r2SCAN+rVV10 gives NaLiZnCl4 (Pc) (remark: without LO-TO splitting) a highest zone-center phonon of 393 cm-1.
derived from a calculation of masses (PBEsol's bands fitted to HSE06's, with spin-orbit coupling) gives MgAlTe2Br (P3m1, #156) a limited density-of-states mass of the electrons in HSE06 of 1.84 mₑ.
PBEsol, for one domain at 0 K gives NaOH (Cmc21, #36) a size of the longitudinal piezoelectric coefficient d along c of 13.7 pC/N.
r2SCAN+rVV10 with independent particles and HSE06's gap, where absorption reaches 1 per μm gives Cs3S4I9 (P2, #3) (gap: HSE06, wavelength: 589, thickness: 500) a photon energy at which absorption reaches 1 per μm of 2.69 eV.
vdW-DF3-opt2 gives the strontium fluoride SrF (P4/nmm, #129) a magnetic moment of 0.00 μB/atom.
DD-r2SCANH with spin-orbit coupling gives the calcium zinc titanium oxide CaZnTi2O6 (R3, #146) an excess of the least direct gap over the band gap by DD-r2SCANH of 0.07 eV.
PBEsol, quasi-harmonic to first order predicts that the ytterbium germanide Yb2Ge (Fm-3m, #225) has a mean linear thermal expansion at 300 K by PBEsol of 12.7 10⁻⁶/K, a mean linear thermal expansion from 300 to 1000 K by PBEsol of 12.5 10⁻⁶/K, a mean Grüneisen parameter at 300 K by PBEsol of 1.09 and a thermal pressure coefficient at 300 K by PBEsol of 1.68 MPa/K.
r²SCAN predicts that the magnesium nitride MgN2 (I4/mmm, #139) has a volume of 9.9 Å³/atom.
GGA-PBEsol gives Mo2NH (I41/amd, #141) a density of 9.29 g/cm³ and a states at Fermi level of 0.46 per eV per atom.
r²SCAN gives intermetallic Ho2TcAl (Fm-3m, #225) a density of 8.89 g/cm³ and a states at Fermi level of 0.577 per eV per atom.
HSE06 gives the lithium palladium sulfide Li2PdS2 (Immm, #71) a calculated least direct gap of 2.53 eV.
r²SCAN predicts that the iron ruthenium germanide Fe3Ru4Ge (Im-3m, #229) has a magnetic moment of 0.00 μB/atom.
r2SCAN+rVV10 predicts that the strontium zirconium nitride SrZrN2 (R-3m, #166) has a static dielectric constant of 136.1.
r²SCAN gives the barium palladium bismuth sulfide Ba3Pd2Bi2S (P63/mmc, #194) a calculated band gap of 0.00 eV.
r2SCAN with independent particles and HSE06's gap predicts that Cd(HCO2)(OH) (Pmn21) (gap: HSE06, wavelength: 589, thickness: 500) has an electronic permittivity by independent particles of 2.86.
r²SCAN predicts that Hf2BeSi (Amm2) has a highest vibration at Γ, without the longitudinal shift of 598 cm⁻¹, a lowest optical vibration of 132 cm⁻¹ and a root-mean-square frequency of the vibrations of 318 cm⁻¹.